Calculated properties

DFT (r2SCAN) predicts that the Bi(Sn) defect in orthorhombic SnSi7 (Amm2) (substituted fraction x = 1/4) has a cell parameter a of 3.933 angstrom, a lattice constant b of 7.947 angstrom, a c-axis lattice parameter of 11.16 angstrom, an average bond length at the dopant site (4 nearest neighbors) of 2.629 angstrom and a volumetric strain based on volume per atom of 0.316 %.
DFT (r2SCAN) gives the C(N) defect (site 3 of 6) in monoclinic Zn6WTeN8 (Pm) (6.25% C doping) a cell parameter a of 5.378 angstrom, a lattice constant b of 6.508 angstrom, a c-axis lattice parameter of 5.708 angstrom, an average bond length at the dopant site (4 nearest neighbors) of 2.043 angstrom and a volumetric strain based on volume per atom of 0.585 %.
DFT-PBEsol predicts that a neutral Ti vacancy in TiN (P63/mmc) (48-atom cell) has a mean outward NN displacement Δr around the defect of 0.064 angstrom and a maximum displacement of a host atom from its unrelaxed position of 0.065 angstrom.
DFT-PBE gives MnP-type chromium monophosphide a ΔE_f of -0.56 eV/atom. In experiments on it, the formation enthalpy is -106.7 kJ/mol, or -0.5529 eV/atom (298 K).
PBE+D3(BJ) predicts that the Zn(Al) defect in tetragonal aluminum thiophosphate (P-42c) (substituted fraction x = 1/4) (remark: doubtful: the moment doesn't fit the electron count, so bands are partly filled on this k-mesh) has a calculated widest band gap in the vicinity of the Fermi level of 2.292 eV and a calculated energy gap between occupied and unoccupied states of 0.000 eV.
optB86b-vdW gives alpha-germanium monotelluride (R3m) (remark: doubtful: it includes the strain energy of another functional's geometry) a ΔE_f of -0.10 eV/atom. Experimentally, it has a formation enthalpy of -7.8 kcal/mol (298 K).
r²SCAN+D4 gives a (11-20)-oriented surface of rhombohedral MgZnTe2 (R3m) (8.8 Å thin film) an ionization energy of 5.80 eV.
DFT (r2SCAN) predicts that the Ag(Ni)^{×} defect (next to 2 Ag and 10 Ni) in cubic Ni7Ag (Fm-3m) (simulation box of 32 atoms) has an electronic DOS in a window of about ±0.4 eV centered on the Fermi energy of 1.144 states/eV per atom, an electron spin polarization in an energy window around E_F of -74.95 %, a total magnetization of the cell of 18.56 μB and a largest atomic spin magnetic moment of 0.793 μB.